{"compound": "trigonal BiSbTe2", "space_group": "P3m1, No. 156", "method": "r2SCAN+rVV10", "Im ε_inter at ħω = 0.5 eV": 5.7, "Im ε_inter at ħω = 0.75 eV": 4.6, "Im ε_inter at ħω = 1 eV": 8.0, "Im ε_inter at ħω = 1.25 eV": 16, "Im ε_inter at ħω = 1.5 eV": 22, "Im ε_inter at ħω = 2 eV": 48}
{"compound": "tetragonal Ce2CrIrP2O2", "space_group": "P-4m2, No. 115", "method": "r²SCAN", "Im ε_inter at ħω = 0.5 eV": 23, "Im ε_inter at ħω = 0.75 eV": 30, "Im ε_inter at ħω = 1 eV": 19, "Im ε_inter at ħω = 1.25 eV": 12, "Im ε_inter at ħω = 1.5 eV": 12, "Im ε_inter at ħω = 2 eV": 9.3}
{"compound": "tetragonal ScIn2Al", "space_group": "P4/mmm, No. 123", "method": "r²SCAN", "Im ε_inter at ħω = 0.5 eV": 13, "Im ε_inter at ħω = 0.75 eV": 13, "Im ε_inter at ħω = 1 eV": 18, "Im ε_inter at ħω = 1.25 eV": 34, "Im ε_inter at ħω = 1.5 eV": 39, "Im ε_inter at ħω = 2 eV": 39}
{"compound": "monoclinic Y6As3PS2", "space_group": "C2/m, No. 12", "method": "r²SCAN", "Im ε_inter at ħω = 0.5 eV": 3.7, "Im ε_inter at ħω = 0.75 eV": 1.1, "Im ε_inter at ħω = 1 eV": 0.59, "Im ε_inter at ħω = 1.25 eV": 0.51, "Im ε_inter at ħω = 1.5 eV": 0.46, "Im ε_inter at ħω = 2 eV": 3.4}